Calculated properties

Formula	Space group	Method	Remark	Result
lanthanum indium antimonide (LaInSb)	No. 129	r2SCAN+rVV10	-	ρ 6.47 g/cc; energy relative to competing phases 44 meV per atom; energy of cohesion 4.19 eV per atom; Fermi-level density of states 0.26 per eV per atom
lithium aluminum oxide (Li$_{15}$Al$_{16}$O$_{32}$)	No. 166	r²SCAN	-	rigidity modulus 105 GPa; Young modulus 256 GPa
Cu2HgSiO4	I-42m	r2SCAN+rVV10	-	net magnetic moment μ 0.1 Bohr magnetons per atom
Nd$_{4}$Si$_{4}$O$_{5}$N$_{6}$	No. 198	r²SCAN	with most of the surface rearranged	weighted surface energy γ̄ (Wulff shape) 1.66 J m⁻²; Wulff shape flatness 1; crystal elongation from the Wulff construction 1; degree of sphericity of the equilibrium crystal habit 0.94; formation energy ΔE$_{f}$ for a 5 nm crystallite -2.164 eV per atom